According to r2SCAN, tetragonal ZrO₂ (P4₂/nmc, #137) (tetragonal structure, in tension along [100], other stresses relaxed) has a distance between the Zr-O neighbours that the load stretches most (at 0% tensile strain) of 2.399 Å and a distance between the Zr-O neighbours that the load stretches most (at 1% tensile strain) of 2.415 Å.
According to HISS, a Ti–Li defect pair (Ti_Hf–Liᵢ) in monoclinic HfO₂ (net spin 1 μB at charge +2 and 0 μB at charge +1) (remark: the same atoms are lower as another defect; the host also self-traps holes; such barriers missed their lab check, and real ones can be far lower) has a classical capture barrier from the configuration-coordinate curves (hole capture at charge +1) of 0.07 eV and a Marcus capture barrier (hole capture at charge +1) of 0.07 eV.
According to RPBE on r2SCAN geometries, one impact of a neutral 25 eV Cl atom on amorphous SiO₂ with free OH at a surface density of 1.4 groups/nm² (incident along the normal, on a line that passes 0.34 Å from O 0.6 Å below the top and 1.46 Å from Si 1.2 Å below the top, slab at 0 K, at the moment of the greatest force on the projectile) (remark: not checked against measurements; one trajectory, not a mean; a learned potential made the glass) has a potential energy (relative to the slab at rest and the projectile far away) of 8.89 eV.
According to rev-vdW-DF2, the reaction CH3CH2OH* → CH3CH2O* + H* on Ir(111) precovered with 1.9 hfac per nm² (1.61 nm² cell, hfac: hexafluoroacetylacetonate) (remark: this method missed its lab check on clean surfaces' barriers) has an activation barrier from the adsorbed reactant of 1.04 eV and a reverse activation barrier from the separately adsorbed products of 0.51 eV.
According to r2SCAN, migration of P atoms through the bulk ruthenium lattice (remark: this method missed its lab check) has an energy of the substitutional P above the most stable state of P there of 0.00 eV, an energy of the pair of substitutional P and a vacancy on Ru sites above the most stable state of P there of 2.30 eV and an energy of the P interstitial or interstitialcy above the most stable state of P there of 3.06 eV.
According to RPBE ΔSCF on r2SCAN+rVV10 geometries, a surface Ta atom (bonded to 10 Ta, and to C and O of the adsorbate; 0.1 Å above the adsorbate-free surface's top heavy atom; one of 3 alike) beside reacted CO2 (split into CO (on Ta) and O (on Ta)) on clean (110) surface of tantalum (coverage 0.81 per nm²) (remark: other products may be lower) has a core-level Ta 4f7/2 binding energy (from the Fermi level, calibrated to one measured line) of 22.21 eV and a core-level Ta 4f7/2 binding-energy shift (relative to the substrate's own line) of 0.64 eV.
According to r2SCAN, interstitial Be at the core of the pure screw threading dislocation with b = [0001] in hexagonal AlN (P6₃mc, #186) (Burgers vector [0001], line along [0001], lowest core structure found, one defect per 10.0 Å of line) has a distance from Be to its nearest atom (at the core, charge 0) of 1.58 Å, a Löwdin charge of Be (at the core, charge 0) of 1.60 e, a distance of its best site from the core's centre (charge 0) of 1.1 Å and an excess Voronoi volume of its best site in the clean core (charge 0) of 1.7 %.
According to rev-vdW-DF2, HI on Mo(110) precovered with 1.7 ethylbenzene molecules per nm² (1.75 nm² cell, PhEt: ethylbenzene) (remark: the search may have missed a lower arrangement of the layer) has a net Bader charge on the adsorbate of -0.29 e, a work function change on adsorption of 0.03 eV and a highest harmonic wavenumber of the adsorbate of 1104 cm-1.
According to r2SCAN with half a core hole, an O atom (of a hydroxyl; neighbours Ga at 1.91 Å (which has 5 O), Zn at 1.94 Å (4 O); H at 0.975 Å; 0.97 Å from the defect) at interstitial H (charge +1; as a hydroxyl; nearest metals Zn at 2.3 Å, Ga at 2.4 Å, Ga at 2.9 Å, Zn at 3.0 Å and Ga at 3.1 Å) in amorphous Ga-Zn oxide (Ga:Zn = 2:1) (1 eV broadening, energy scale calibrated to ZnO's measured peak) (remark: such values missed their lab check; a learned potential made the glass; includes a lasting rearrangement of the glass) has an onset of the O K-edge absorption (where the cross-section reaches 0.25 Mb) of 534.14 eV, a centroid of the O K-edge absorption (over 528 to 548 eV) of 540.55 eV, a peak energy of the O K-edge absorption (1st of 3 peaks) of 537.3 eV, a peak energy of the O K-edge absorption (2nd of 3 peaks) of 542.8 eV and a peak energy of the O K-edge absorption (3rd of 3 peaks) of 546.9 eV.
At the ωB97M-V/SMD//B3LYP-D4 level, the second transition state in the aqueous cleavage of the Si-H bond of SiF3-H by OH⁻ with N(CH3)4⁺ (3 further explicit waters, etchant at 1 mol/L, its parts already together, associative path; at this point: Si-O forms) shows a Si-H Wiberg bond order (bond to the leaving group) of 0.79, an intrinsic atomic orbital charge on the central Si of 1.75 e, an intrinsic atomic orbital charge on the leaving H of -0.29 e and a Si-O Wiberg bond order (forming bond) of 0.06.
At the r2SCAN level, an O atom (bonded to 3 Ga; 3.91 Å from the defect) at an O vacancy holding one H (charge +1; as H on metal; the missing O was bonded to 3 Ga; nearest metals Ga at 1.7 Å, Ga at 1.9 Å, Ga at 2.3 Å, Ga at 3.0 Å and Ga at 3.7 Å) in amorphous Ga₂O₃ (remark: not checked against measurements; a learned potential made the glass; without the cell's charged background, about 0.2 eV higher per unit of positive charge; with the core hole its sign may differ) shows an initial-state O 1s binding-energy shift (relative to its element's mean in the defect-free film) of -0.24 eV and an initial-state O 1s binding-energy shift (relative to the same atom without the defect) of 0.05 eV.
According to r2SCAN+rVV10, the reaction Zn(C2H5)2(g) → ZnC2H5* + C2H5* (dissociative adsorption; ZnC2H5 goes to the N atom and C2H5 to the Ga atom) at two bonded surface atoms (bare Ga and bare N) on GaN(112̄0) (clean surface) (1.14 nm² cell) has a zero-point correction to the adsorption energy before reaction of 0.01 eV and a zero-point correction to the reaction energy (from the separated reactants to the product) of 0.03 eV.
According to r2SCAN, Naᵢ migration in tetragonal Nb₄N₃ (I4/mmm, #139) has a Bader charge of Na (in the lowest state) of 0.65 e, a magnetic moment of Na (in the lowest state) of 0 μB, a relaxation volume (in the lowest state) of 13.5 Å³, a shortest Na-Nb distance (in the lowest state) of 2.26 Å and a shortest Na-N distance (in the lowest state) of 2.34 Å.
According to LAK on r2SCAN geometries, an O atom (bonded to 3 In and 1 Zn; 3.31 Å from the defect) at an O vacancy holding one H (charge -1; as H on metal; the missing O was bonded to 2 In and 1 Ga; nearest metals In at 1.9 Å, Ga at 1.9 Å, In at 2.4 Å, Zn at 2.6 Å and Zn at 3.3 Å) in amorphous In-Ga-Zn oxide (In:Ga:Zn = 2:1:3) (remark: such values missed their lab check; a learned potential made the glass; it may ionize in a larger cell; metals trap two of the electrons, and in HSE06 such forms are almost never as stable as charge +1) has a quadrupole coupling C_Q of ¹⁷O of 2.20 MHz.
According to r2SCAN on HSE06 geometries, B on C's site next to interstitial H in 3C-SiC (F-43m) (3C polytype, charge +1, spin 1/2, about C2v symmetry, nucleus: C with 4 Si at 1.88 to 1.89 Å, 6.16 Å from the atom with the most spin, mean of 2 alike) (remark: probably depends on the cell's size) has a net spin on the atom (in its Voronoi cell) of 0.022 electrons.
According to ωB97M-V//ωB97X-D3(BJ), the gas-phase silylation reaction NiCl₂ + SiH₂Cl₂ → Ni(SiHCl₂)Cl + HCl (remark: not checked against measurements; an atom bridges the metal and another atom in the product) has a reaction enthalpy at 298 K of 96.0 kJ/mol, a Gibbs energy of reaction at 100 °C and 1 bar of 98.5 kJ/mol, a Gibbs energy of reaction at 200 °C and 1 bar of 99.0 kJ/mol, a Gibbs energy of reaction at 300 °C and 1 bar of 99.4 kJ/mol and a Gibbs energy of reaction at 400 °C and 1 bar of 99.7 kJ/mol.
At the RPBE on rescaled r2SCAN geometries level, a substrate-free layer, 1.45 nm thick, parallel to the (010) plane of orthorhombic PtSi (Pnma, #62) (8 atomic layers) (remark: this method missed its lab check on elements' work functions) shows a work function of 4.78 eV.
At the r2SCAN level, N on O's site near the interface of Al2O3 on Al0.25Ga0.75N(0001) (2.8 Å into the amorphous Al2O3 from interface 1, the Ga face, (0001), of Al0.25Ga0.75N against Al2O3, at a site bonded to 4 Al) (remark: one site in one model; a metastable level in HSE06; the glass itself may hold the carrier; the same calculation in HSE06 missed its lab check) shows a transition level above valence band of Al0.25Ga0.75N (0/-1) of 0.35 eV.
According to r2SCAN on r2SCAN+rVV10 geometries, WSe₂ (2H polytype, P63/mmc) containing 6.7×10²⁰ Hf atoms per cm³ on 4.17% of its W lattice sites (bulk layered crystal, periodic array of neutral dopants, at the undoped r2SCAN+rVV10 lattice, no spin-orbit coupling) (remark: not checked against measurements) has an energy of the conduction valley at 0.25 of the way from K to H relative to the band edge (undoped host) of 0.255 eV, a change on doping in the energy of the conduction valley at 0.25 of the way from K to H relative to the band edge of 0.012 eV, a depth of the valence valley at K below the valence band edge (undoped host) of 0.225 eV and a change on doping in the depth of the valence valley at K below the valence band edge of -0.058 eV.
At the HSE06 ΔSCF on r2SCAN+rVV10 geometries level, a surface Al atom (bonded to 3 O, and to F of the adsorbate; 0.5 Å above the adsorbate-free surface's top heavy atom) beside the adsorbed product of the step WF5* → WF4* + F* (earlier: WF6 dissociates at its bond to F) on bare α-Al2O3(0001) (coverage 0.73 per nm²) (remark: its lab check passed, but had no case like this; the product may have lower forms) shows a core-level Al 2p3/2 binding-energy shift (relative to the substrate's own line) of -1.00 eV.
According to rev-vdW-DF2, the reaction 2 HfSi(s) + Si2H6(g) → 2 HfSi2(s) + 3 H2(g) (remark: not checked against measurements) has an electronic reaction energy of -0.71 eV, a reaction free energy with each gas at 1 bar (200 °C) of -1.73 eV, a reaction free energy with each gas at 1 bar (300 °C) of -1.91 eV and a reaction free energy with each gas at 1 bar (400 °C) of -2.10 eV.
At the transition-state theory on HSE06-D3(BJ) on r2SCAN+rVV10 geometries level, one Cl atom on free-standing graphene with a single C vacancy whose 3 rim atoms are replaced by N (remark: not checked against measurements; bonds of the sheet break open; the atom probably desorbs more easily than it passes; rough, by a factor of ten or more; no tunnelling) shows a log10 of the rate of crossing the barrier through the sheet in s⁻¹ (from where it lands, 25 °C) of -86.2 and a log10 of the rate of crossing the barrier through the sheet in s⁻¹ (from where it lands, 400 °C) of -31.5.
According to LDA + Kubo-Greenwood on PBEsol geometries, chemical (antisite) disorder in trigonal Al₃Ni₂ (P3̄m1, #164) (long-range order parameter 0.50, where 1 is ordered and 0 random, atoms at rest, averaged over directions) (remark: not checked against measurements; the lattice partly rebuilt itself on relaxing; not fully relaxed) has a residual resistivity of 79.9 μΩ cm.
At the r2SCAN on HSE06 geometries level, a Ga–Cr defect pair (Ga_Si–Crᵢ) in c-Si (charge 0, spin 5/2, about C3v symmetry, nucleus: Ga with 4 Si at 2.33 to 2.47 Å and 1 Cr at 2.51 Å, part of the defect, 2.51 Å from the atom with the most spin) (remark: the isotropic part lacks core polarization; in a test radical the isotropic part was over 25% off the all-electron value) shows an isotropic ⁶⁹Ga hyperfine coupling a of -15.7 MHz and an axial ⁶⁹Ga hyperfine coupling b (A∥ = a + 2b) of -1.92 MHz.